With PBEsol, we obtain for the (100) surface of RbK2NbO4 (I-42m) (14.8 Å film) a mean nearest-neighbor separation of 2.160 Å, a geometric slab thickness excluding atomic radii of 13.35 Å and a shortest interatomic contact of 1.850 Å.
Calculations on the (10-11) surface plane of rhombohedral Fe4Ni (R-3m) (slab thickness = 4.2 Å) with r²SCAN yield a mean nearest-neighbor separation of 2.416 Å, a geometric slab thickness excluding atomic radii of 3.716 Å and a shortest interatomic contact of 2.389 Å.
Calculations on the (010) surface plane of orthorhombic Al2Ni2Ru3Ti3 (Amm2) (slab thickness = 8.3 Å) with r²SCAN yield a mean nearest-neighbor separation of 2.514 Å, a geometric slab thickness excluding atomic radii of 6.415 Å and a shortest interatomic contact of 2.456 Å.
With r²SCAN, we obtain for the (001) surface of La5Ir2 (C2/c) (10.9 Å film) a mean nearest-neighbor separation of 2.799 Å, a geometric slab thickness excluding atomic radii of 9.550 Å and a shortest interatomic contact of 2.640 Å.
With PBEsol, we obtain for a thin film exposing the (10-10) face of AlLa6Sb2 (film thickness ~7 Å, plane indexed on the ordered lattice, Lu replacing the outermost La atoms) a mean nearest-neighbor separation of 3.071 Å, a thickness excluding van der Waals radii of 4.942 Å and a first-neighbor distance from a substitutional site to the film's host atoms of 3.019 Å.
With PBEsol, we obtain for a thin film exposing the (001) face of Al3Ga2Zr (film thickness ~12 Å, plane indexed on the ordered lattice, Zn replacing the outermost Al atoms) a mean nearest-neighbor separation of 2.635 Å, a thickness excluding van der Waals radii of 10.24 Å and a first-neighbor distance from a substitutional site to the film's host atoms of 2.492 Å.
With r²SCAN, we obtain for the (11-20) surface plane of rhombohedral BaIrNiZn (R3m) (slab thickness = 6.4 Å) (remark: doubtful: the cells may differ in a second way, such as a distortion that only some of them made, so their differences needn't come from the stated change) a mean nearest-neighbor separation of 2.530 Å, a geometric slab thickness excluding atomic radii of 5.070 Å and a shortest interatomic contact of 2.354 Å.
With r²SCAN, we obtain for the (110) surface of ScAuAg (P4/mmm) (9.9 Å film) a mean nearest-neighbor separation of 2.851 Å, a geometric slab thickness excluding atomic radii of 7.642 Å and a shortest interatomic contact of 2.829 Å.
Calculations on a (11-20) film of MgYPt4Al2 (about 9 Å thick (on the ordered crystal's own axes), with Li for the outermost Mg) with PBEsol yield a mean nearest-neighbor separation of 2.568 Å, a thickness excluding van der Waals radii of 7.362 Å and a first-neighbor distance from a substitutional site to the film's host atoms of 2.516 Å.
Calculations on a sheet of TaCoTe2 (P21/c) (2 layers) with r2SCAN+D3(BJ) yield a mean nearest-neighbor separation of 2.529 Å, a thickness excluding van der Waals radii of 12.02 Å and a mean layer spacing of 7.409 Å.
Calculations on the (010) surface plane of orthorhombic Pt6Zn5Zr (Cmmm) (slab thickness = 12.0 Å) with r²SCAN yield a mean nearest-neighbor separation of 2.656 Å, a geometric slab thickness excluding atomic radii of 10.51 Å and a shortest interatomic contact of 2.606 Å.
With r²SCAN, we obtain for the (010) surface plane of orthorhombic NbO8TiW2 (Cmm2) (slab thickness = 6.9 Å) a mean nearest-neighbor separation of 1.908 Å, a geometric slab thickness excluding atomic radii of 7.059 Å and a shortest interatomic contact of 1.788 Å.
With HSE06, we obtain for the (010) surface of Ba2GeNAs (P21/m) (10.4 Å film) a mean nearest-neighbor separation of 2.354 Å, a geometric slab thickness excluding atomic radii of 9.042 Å and a shortest interatomic contact of 1.738 Å.
With HSE06, we obtain for the (110) surface of Pb2CdSeTe2 (C2/m) (12.5 Å film) a mean nearest-neighbor separation of 2.825 Å, a geometric slab thickness excluding atomic radii of 11.36 Å and a shortest interatomic contact of 2.687 Å.
Calculations on a 2D form of monoclinic BiTe2 (C2/m) (1 layer thick) with r2SCAN+D3(BJ) yield a mean nearest-neighbor separation of 2.838 Å, a thickness excluding van der Waals radii of 3.714 Å, a unit-cell edge length a of 4.470 Å and a lattice constant b of 16.60 Å.
Calculations on the (11-20) surface of Na3SmBr6 (R-3) (3.7 Å film) with PBEsol yield a mean nearest-neighbor separation of 2.830 Å, a geometric slab thickness excluding atomic radii of 4.494 Å and a shortest interatomic contact of 2.800 Å.
With r²SCAN, we obtain for the (11-20) surface plane of rhombohedral AlAu6Ba2Mg (R-3m) (slab thickness = 10.3 Å) a mean nearest-neighbor separation of 2.711 Å, a geometric slab thickness excluding atomic radii of 9.567 Å and a shortest interatomic contact of 2.484 Å.
Calculations on the (100) surface plane of tetragonal Li2RaS4Si (I-42m) (slab thickness = 16.5 Å) with r²SCAN yield a mean nearest-neighbor separation of 2.358 Å, a geometric slab thickness excluding atomic radii of 15.83 Å and a shortest interatomic contact of 2.104 Å.
With HSE06, we obtain for the (010) surface plane of monoclinic Bi2FeHfO6 (P2_1/c) (slab thickness = 12.0 Å) a mean nearest-neighbor separation of 2.053 Å, a geometric slab thickness excluding atomic radii of 11.27 Å and a shortest interatomic contact of 1.905 Å.
Calculations on the (010) surface plane of orthorhombic Mn6PdRh5 (Cmmm) (slab thickness = 19.1 Å) with PBEsol yield a mean nearest-neighbor separation of 2.566 Å, a geometric slab thickness excluding atomic radii of 17.10 Å and a shortest interatomic contact of 2.476 Å.
With r²SCAN, we obtain for the (11-20) surface of In5P3As2 (R-3m) (3.9 Å film) a mean nearest-neighbor separation of 2.545 Å, a geometric slab thickness excluding atomic radii of 2.447 Å and a shortest interatomic contact of 2.515 Å.
With r²SCAN, we obtain for the (0001) surface plane of heazlewoodite (Ni3S2) (slab thickness = 4.7 Å) a mean nearest-neighbor separation of 2.175 Å, a geometric slab thickness excluding atomic radii of 3.842 Å and a shortest interatomic contact of 2.168 Å.
Calculations on a thin film exposing the (101) face of Hf3Si2 (approximately 8 Å thick, with Zr on the outermost Hf sites) with PBEsol yield a mean nearest-neighbor separation of 2.596 Å, a thickness excluding van der Waals radii of 7.160 Å and a first-neighbor distance from a substitutional site to the film's host atoms of 2.622 Å.
With r²SCAN, we obtain for the (11-20) surface of SrMg2Pt (R3m) (13.8 Å film) a mean nearest-neighbor separation of 2.781 Å, a geometric slab thickness excluding atomic radii of 12.31 Å and a shortest interatomic contact of 2.588 Å.
Calculations on the (11-20) surface plane of hexagonal BaCdOPo (P6_3mc) (slab thickness = 8.9 Å) with HSE06 yield a mean nearest-neighbor separation of 2.390 Å, a geometric slab thickness excluding atomic radii of 8.459 Å and a shortest interatomic contact of 2.113 Å.
Calculations on a thin film exposing the (110) face of F6SrTi (film thickness ~9 Å, plane indexed on the ordered lattice, Cl replacing the outermost F atoms) with PBEsol yield a mean nearest-neighbor separation of 2.009 Å, a thickness excluding van der Waals radii of 9.336 Å and a first-neighbor distance from a substitutional site to the film's host atoms of 2.235 Å.
Calculations on the (100) surface of AgSn5 (Cmmm) (5.0 Å film) with r²SCAN yield a mean nearest-neighbor separation of 2.912 Å, a geometric slab thickness excluding atomic radii of 3.319 Å and a shortest interatomic contact of 2.857 Å.
With r²SCAN, we obtain for the (100) surface plane of tetragonal Al2GeMgN4 (I-42m) (slab thickness = 4.5 Å) a mean nearest-neighbor separation of 1.827 Å, a geometric slab thickness excluding atomic radii of 4.313 Å and a shortest interatomic contact of 1.757 Å.
Calculations on the (100) surface of MnAuO3 (P21/m) (17.8 Å film) with r²SCAN (remark: not the ground state) yield a mean nearest-neighbor separation of 1.901 Å, a geometric slab thickness excluding atomic radii of 16.15 Å and a shortest interatomic contact of 1.669 Å.
Calculations on the (110) surface plane of tetragonal ordered Ga0.5Al0.5Bi (I-42d) (slab thickness = 6.7 Å) with r²SCAN yield a mean nearest-neighbor separation of 2.750 Å, a geometric slab thickness excluding atomic radii of 5.046 Å and a shortest interatomic contact of 2.740 Å.
Calculations on the (010) surface plane of triclinic NbO2 (P-1) (slab thickness = 8.6 Å) with r²SCAN yield a mean nearest-neighbor separation of 1.954 Å, a geometric slab thickness excluding atomic radii of 7.272 Å and a shortest interatomic contact of 1.847 Å.
With HSE06, we obtain for the (100) surface plane of tetragonal CaCl2Cs2I2 (I4/mmm) (slab thickness = 10.8 Å) a mean nearest-neighbor separation of 3.091 Å, a geometric slab thickness excluding atomic radii of 8.603 Å and a shortest interatomic contact of 2.685 Å.